Calculated properties

[EAM (force field)] TaTiAl10 (R-3), -1.5% biaxial strain in the (11-20) plane: mean atomic volume = 16.8 Å³/atom
[PET-OMAD-S (machine-learned potential)] Ge3Si4C3 (#160), +4.5% uniaxial strain parallel to [11-20]: mean atomic volume = 15.1 Å³/atom